DFT results

[hybrid DFT (HSE06)] PdNb (space group No. 123) (remark: doubtful: it includes the strain energy of another functional's geometry): energy of formation = -0.37 eV per atom
[DFT-LDA] Nb5Ru6Pd (space group Immm), (001) surface, 6.4 Å film: calculated band gap = 0.00 eV
[hybrid DFT (HSE06)] MoW₂Ta₃ (space group No. 6), neutral tantalum vacancy (V_Ta) (next to 4 Mo, 4 Ta and 6 W), supercell size: 36 atoms: density of states within about 0.4 eV of the Fermi level = 0.637 states/eV per atom
[HSE06+D3] C₃NH₅Br (space group No. 2), two-dimensional (2D) nanosheet, 2-layer slab: electron affinity = 2.59 eV
[DFT-LDA] AlGa₄Ag₃Ca₂ (space group No. 115), neutral calcium vacancy (V_Ca), 30-atom cell, μi = μi(pure element) (remark: doubtful: it includes the strain energy of another functional's geometry): defect formation energy = 3.44 eV
[hybrid DFT (HSE06)] potassium hexachloromanganate(II) (K₄MnCl₆) (space group No. 229), bromine at the chlorine position (Br_Cl), substituted fraction x = 1/18: substitution energy = 0.35 eV
[hybrid DFT (HSE06)] PbCoIrO₆ (space group No. 149), neutral native lead interstitial (Pbᵢ), 27-atom cell, μi = μi(pure element) (remark: doubtful: it includes the strain energy of another functional's geometry): defect formation energy = -1.11 eV
[r2SCAN+SOC] Cs2HgBr (space group Cmcm) (remark: doubtful: it includes the strain energy of another functional's geometry): energy of formation = -1.17 eV per atom